*RhCl(CO)<sub>2</sub> → *Rh(CO)<sub>2</sub> + *Cl over Rh(111) | rev-vdW-DF2 | Rh-Cl separation at the saddle point for the dissociating bond: 3.29 Å | transition-state imaginary-mode wavenumber with immobile slab atoms, sign dropped: 77 cm^-1 | net adsorbate charge at the transition state from Bader analysis: -0.58 e | ΔZPE‡ (forward): -0.01 eV